Computed values

When Ru-site Cu in Ru3Rh [P63/mmc, No. 194] (1 in 18) is calculated with DFT (r2SCAN), the a-axis length is 5.396 angstrom, the c-axis lattice parameter is 4.276 angstrom, the average distance from the impurity site to the 12 nearest atoms is 2.676 angstrom and the relative change in volume per atom is -0.381 %.

When Mg-site Ag (site 3 of 3) in Mg6ZnO7 [I4/mmm, No. 139] (16.7% Ag) is calculated with DFT (r2SCAN), the a-axis length is 2.986 angstrom, the c-axis lattice parameter is 31.34 angstrom, the average distance from the impurity site to the 6 nearest atoms is 2.279 angstrom and the relative change in volume per atom is 7.099 %.

We ran DFT (r2SCAN) on Zr2CoNi3Si4 [P-4m2, No. 115] and found that its density of states N(E) averaged over approximately EF ± 0.4 eV is 0.351 states/eV per atom, its spin polarization around the Fermi energy is 13.21 % and its highest spin magnetic moment among all atomic sites is 0.923 μ_B.

When a neutral Rh-on-vanadium antisite in Sc2VRh5B2 [P4/mbm, No. 127] (40-atom cell) is calculated with r²SCAN+rVV10, the density of states N(E) averaged over approximately EF ± 0.4 eV is 0.499 states/eV per atom, the spin polarization around the Fermi energy is 19.15 %, the net spin magnetic moment per cell is 3.855 μ_B and the highest spin magnetic moment among all atomic sites is 1.430 μ_B.

When a 2D sheet of titanium trisulfide [Cmcm, No. 63] (2 layers) is calculated with HLE17, the ionisation energy is 6.91 eV.

We ran DFT (r2SCAN) on a Mg2ZrRh(1 0 0) slab [I4/mmm, No. 139] (10.7 Å film) and found that its mean NN distance is 2.767 angstrom, its film thickness t from the outermost nuclear positions is 9.291 angstrom and its shortest interatomic distance is 2.589 angstrom.

We ran DFT (r2SCAN) on calcite-type indium orthoborate [R-3c, No. 167] and found that its formation enthalpy is -2.31 eV/atom.

When Ag2GeTe3 [Imm2, No. 44] is calculated with SevenNet-0 (machine-learned potential), the Voigt–Reuss–Hill shear modulus is 6.25 GPa, the E_VRH is 17.76 GPa, the Poisson's ratio from the Hill-averaged bulk and shear moduli is 0.420, the longitudinal sound speed in the polycrystalline material is 2.809 km/s, the transverse elastic wave velocity in the polycrystal is 1.045 km/s and the ΘD (elastic) is 110.7 K.

We ran hybrid DFT (HSE06) on a slab model of the (110) surface of Ba3Zn2Ge4 (about 8 Å thick (on the ordered crystal's own axes)) and found that its theoretical energy band gap is 0.00 eV.

When a Ge3SiC4(0 1 0) slab [Cm, No. 8] (9.8 Å film) is calculated with DFT-PBEsol, the mean NN distance is 1.746 angstrom, the film thickness t from the outermost nuclear positions is 9.100 angstrom and the shortest interatomic distance is 1.403 angstrom.

When Fe3Pd2 [P4/mmm, No. 123] is calculated with hybrid DFT (HSE06) (remark: doubtful: it includes the strain energy of another functional's geometry), the formation enthalpy is -0.28 eV/atom.

We ran DFT (r2SCAN) on a neutral Ir-on-Rh antisite in La2Ir3RhSi4 [P-4m2, No. 115] (40-atom cell) and found that its density of states N(E) averaged over approximately EF ± 0.4 eV is 0.376 states/eV per atom.